crystal	symmetry	functional	calculated direct gap E_g^dir [eV]	calculated energy gap including spin-orbit interaction [eV]
Rb2Zn2ThSe3S2	Cmcm	DFT-HSE06	2.23	2.17